Calculated properties

According to DFT (r2SCAN), the (H_{i} + Si_{Al}) complex in corundum (Al2O3) has a metastable (+2/+1) level relative to the valence band maximum of 4.70 eV and a metastable (+1/0) level relative to the valence band maximum of 3.61 eV.